First-principles data

- gas-phase oxidative addition of SiH$_{2}$Cl$_{2}$ to RuH$_{2}$(PF$_{3}$)$_{3}$ to form RuH$_{2}$(SiH$_{2}$Cl)Cl(PF$_{3}$)$_{3}$: ωB97M-V//ωB97X-D3(BJ) (remark: this method missed its lab check on transition metals' reaction enthalpies; an atom bridges the metal and another atom in the product) enthalpy change from reactants to products at 298 K -71.8 kJ/mol, ΔG$_{rxn}$ (100 °C, 1 bar) 1.2 kJ/mol, ΔG$_{rxn}$ (200 °C, 1 bar) 21.8 kJ/mol, ΔG$_{rxn}$ (300 °C, 1 bar) 42.3 kJ/mol, ΔG$_{rxn}$ (400 °C, 1 bar) 62.8 kJ/mol
- protolytic cleavage of a ligand from ZrCl$_{4}$ by CH$_{3}$CH(CH$_{3}$)OH yielding Zr(CH$_{3}$CH(CH$_{3}$)O)Cl$_{3}$ and HCl in the gas phase: CCSD(T)//ωB97X-D3(BJ) (remark: the same calculation in ωB97M-V missed its lab check on transition metals' reaction enthalpies) enthalpy change from reactants to products at 298 K -17.9 kJ/mol
- the gas-phase protolysis Ni(dmap)2 + CH3OH → Ni(CH3O)(dmap) + Hdmap, Hdmap: 1-dimethylamino-2-propanol, dmap: 1-dimethylamino-2-propoxide: r2SCAN-D4//ωB97X-D3(BJ) (remark: the same calculation in ωB97M-V missed its lab check on transition metals' reaction enthalpies) enthalpy change from reactants to products at 298 K 92.2 kJ/mol
- ligand-exchange pathway from HfH$_{3}$(CH$_{3}$O) + BH$_{3}$ to HfH$_{4}$ + BH$_{2}$OCH$_{3}$ in the gas phase: PBE0-D3(BJ)//ωB97X-D3(BJ) (remark: not checked against measurements) enthalpy change from reactants to products at 298 K 65.4 kJ/mol
- the gas-phase silylation RhCl3 + SiHCl3 → Rh(SiCl3)Cl2 + HCl: r2SCAN-D4//ωB97X-D3(BJ) (remark: not checked against measurements; a ground state's spin is unsure) enthalpy change from reactants to products at 298 K -75.8 kJ/mol
- ligand-exchange pathway from VOCl$_{3}$ + Al(C$_{2}$H$_{5}$)$_{3}$ to VO(C$_{2}$H$_{5}$)Cl$_{2}$ + Al(C$_{2}$H$_{5}$)$_{2}$Cl in the gas phase: r2SCAN-D4//ωB97X-D3(BJ) (remark: not checked against measurements) enthalpy change from reactants to products at 298 K -63.6 kJ/mol
- the gas-phase ligand exchange MoBr4 + SiH2Cl2 → MoHBr3 + SiHBrCl2: ωB97M-V//ωB97X-D3(BJ) (remark: not checked against measurements) enthalpy change from reactants to products at 298 K 22.0 kJ/mol, ΔG$_{rxn}$ (100 °C, 1 bar) 12.5 kJ/mol, ΔG$_{rxn}$ (200 °C, 1 bar) 9.2 kJ/mol, ΔG$_{rxn}$ (300 °C, 1 bar) 5.7 kJ/mol, ΔG$_{rxn}$ (400 °C, 1 bar) 2.1 kJ/mol
- the gas-phase protolysis SiCl(OH)3 + H2O → Si(OH)4 + HCl: r2SCAN-D4//ωB97X-D3(BJ) enthalpy change from reactants to products at 298 K -14.5 kJ/mol
- ligand-exchange pathway from B(CH$_{3}$)$_{3}$ + SiCl(CH$_{3}$)$_{3}$ to BCl(CH$_{3}$)$_{2}$ + Si(CH$_{3}$)$_{4}$ in the gas phase: r2SCAN-D4//ωB97X-D3(BJ) (remark: not checked against measurements) enthalpy change from reactants to products at 298 K 16.0 kJ/mol
- gas-phase oxidative addition of SiH$_{2}$Cl$_{2}$ to Ir(CH$_{2}$CHCH$_{2}$)(CO)$_{3}$ to form IrH(CH$_{2}$CHCH$_{2}$)(SiHCl$_{2}$)(CO)$_{3}$: PW6B95-D3(BJ)//ωB97X-D3(BJ) (remark: the same calculation in ωB97M-V missed its lab check on transition metals' reaction enthalpies) enthalpy change from reactants to products at 298 K -51.4 kJ/mol
- the gas-phase ligand exchange AlH(CH3)2 + TiCl4 → AlH(CH3)Cl + Ti(CH3)Cl3: r2SCAN-D4//ωB97X-D3(BJ) (remark: not checked against measurements) enthalpy change from reactants to products at 298 K -6.2 kJ/mol
- gas-phase conversion of SnCl$_{4}$ to SnBrCl$_{3}$ via protonolysis by HBr with release of HCl: r2SCAN-D4//ωB97X-D3(BJ) enthalpy change from reactants to products at 298 K -13.5 kJ/mol
- the gas-phase silylation NbBr5 + SiHCl3 → Nb(SiCl3)Br4 + HBr: PW6B95-D3(BJ)//ωB97X-D3(BJ) (remark: not checked against measurements; an atom bridges the metal and another atom in the product) enthalpy change from reactants to products at 298 K 86.3 kJ/mol
- ligand-exchange pathway from TaH(CH$_{3}$O)$_{4}$ + AlH$_{3}$ to TaH$_{2}$(CH$_{3}$O)$_{3}$ + AlH$_{2}$(CH$_{3}$O) in the gas phase: ωB97M-V//ωB97X-D3(BJ) (remark: not checked against measurements) enthalpy change from reactants to products at 298 K 10.9 kJ/mol, ΔG$_{rxn}$ (100 °C, 1 bar) -2.1 kJ/mol, ΔG$_{rxn}$ (200 °C, 1 bar) -6.1 kJ/mol, ΔG$_{rxn}$ (300 °C, 1 bar) -10.1 kJ/mol, ΔG$_{rxn}$ (400 °C, 1 bar) -14.2 kJ/mol
- ligand-exchange pathway from TiF$_{4}$ + In(CH$_{3}$)$_{3}$ to Ti(CH$_{3}$)F$_{3}$ + In(CH$_{3}$)$_{2}$F in the gas phase: PBE0-D3(BJ)//ωB97X-D3(BJ) (remark: not checked against measurements) enthalpy change from reactants to products at 298 K 68.0 kJ/mol
- the gas-phase ligand exchange Ti(N(CH3)2)3Cp + AlCl3 → Ti(N(CH3)2)3Cl + AlCpCl2: PBE0-D3(BJ)//ωB97X-D3(BJ) (remark: not checked against measurements) enthalpy change from reactants to products at 298 K -11.2 kJ/mol
- ligand-exchange pathway from TiH$_{3}$Br + AlH$_{3}$ to TiH$_{4}$ + AlH$_{2}$Br in the gas phase: ωB97M-V//ωB97X-D3(BJ) (remark: not checked against measurements) enthalpy change from reactants to products at 298 K 44.3 kJ/mol, ΔG$_{rxn}$ (100 °C, 1 bar) 45.1 kJ/mol, ΔG$_{rxn}$ (200 °C, 1 bar) 45.3 kJ/mol, ΔG$_{rxn}$ (300 °C, 1 bar) 45.5 kJ/mol, ΔG$_{rxn}$ (400 °C, 1 bar) 45.6 kJ/mol
- gas-phase protolysis Co(EtCp)2 + HI → Co(EtCp)I + EtCpH, EtCpH: 1-ethylcyclopentadiene: PBE0-D3(BJ)//ωB97X-D3(BJ) (remark: the same calculation in ωB97M-V missed its lab check on transition metals' reaction enthalpies) enthalpy change from reactants to products at 298 K -26.1 kJ/mol
- gas-phase protolysis Si(CH3)(N(CH3)2)(NH2)2 + NH3 → Si(N(CH3)2)(NH2)3 + CH4: PW6B95-D3(BJ)//ωB97X-D3(BJ) enthalpy change from reactants to products at 298 K -71.8 kJ/mol
- the gas-phase ligand exchange BHCl2 + BH3 → BH2Cl + BH2Cl: PBE0-D3(BJ)//ωB97X-D3(BJ) (remark: not checked against measurements) enthalpy change from reactants to products at 298 K -10.0 kJ/mol
- the gas-phase abstraction Sb(N(CH3)2)3 + O → Sb(CH3NCH2)(N(CH3)2)2 + OH: r2SCAN-D4//ωB97X-D3(BJ) enthalpy change from reactants to products at 298 K -76.5 kJ/mol
- gas-phase protolysis W((CH3)3CN)2(N(CH3)2)2 + CH3OH → W((CH3)3CN)2(N(CH3)2)(CH3O) + HN(CH3)2: r2SCAN-D4//ωB97X-D3(BJ) (remark: the same calculation in ωB97M-V missed its lab check on transition metals' reaction enthalpies) enthalpy change from reactants to products at 298 K -29.2 kJ/mol
- ligand-exchange pathway from SnCl$_{4}$ + Ga(CH$_{3}$)$_{3}$ to Sn(CH$_{3}$)Cl$_{3}$ + Ga(CH$_{3}$)$_{2}$Cl in the gas phase: PW6B95-D3(BJ)//ωB97X-D3(BJ) (remark: not checked against measurements) enthalpy change from reactants to products at 298 K -84.1 kJ/mol
- protolytic cleavage of a ligand from InF$_{3}$ by CH$_{3}$CH(CH$_{3}$)OH yielding In(CH$_{3}$CH(CH$_{3}$)O)F$_{2}$ and HF in the gas phase: CCSD(T)//ωB97X-D3(BJ) enthalpy change from reactants to products at 298 K 1.7 kJ/mol